Calculated properties

free-standing (111) slab of polar orthorhombic (Pca21) HfO₂ with 5 cation layers, polar axis ∥ c, 4 O_ads (peroxide)/45 Å² on each face by r2SCAN+rVV10 (remark: not checked against measurements; the relaxation didn't fully converge; without spin, though a triplet is lower in r2SCAN+rVV10) -> mean bond length of O bound to 3 cations (at the polarization's negative face) 2.11 Å, mean Bader charge of O bound to 3 cations (at the polarization's negative face) -1.30 e, mean bond length of O bound to 4 cations (at the polarization's negative face) 2.18 Å, mean Bader charge of O bound to 4 cations (at the polarization's negative face) -1.34 e, mean bond length of peroxide O bound to 1 cation (at the polarization's negative face) 2.10 Å, mean Bader charge of peroxide O bound to 1 cation (at the polarization's negative face) -0.36 e